## InLaN₃Sc (space group No. 44)
r2SCAN meta-GGA results
hole mass (harmonic mean over directions): 0.653 m_e